* gaseous SiCl2(NCMe), NCMe: acetonitrile: PBE0-D3(BJ) dipole moment 8.78 D, ε_HOMO -6.18 eV, calculated HOMO-LUMO energy gap 4.87 eV, ZPVE 131.2 kJ mol⁻¹, absolute entropy at 298 K (standard state) 390 J/(mol K), strongest infrared absorption peak, harmonic wavenumber 462 cm⁻¹
* gaseous CoS2, name: cobalt disulfide: ωB97M-V without VV10//ωB97X-D3(BJ) (remark: a ground state's spin is unsure) dipole moment 0.01 D
* an isolated pair of neutral C and Na atoms, lowest electronic state found, positive if the Na end is positive: scalar-relativistic r²SCAN electric dipole moment at an internuclear distance of 0.3 Å -1.12 D, electric dipole moment at an internuclear distance of 0.35 Å -0.90 D, electric dipole moment at an internuclear distance of 0.4 Å -0.52 D, electric dipole moment at an internuclear distance of 0.45 Å -0.15 D, electric dipole moment at an internuclear distance of 0.5 Å 0.03 D, electric dipole moment at an internuclear distance of 0.6 Å -0.20 D
* isolated system of one neutral chlorine atom and one neutral tellurium atom, lowest-lying state found, taken as positive with the positive pole at Te: scalar-relativistic r²SCAN electric dipole moment at an internuclear distance of 2 Å -0.06 D, electric dipole moment at an internuclear distance of 2.2 Å 0.80 D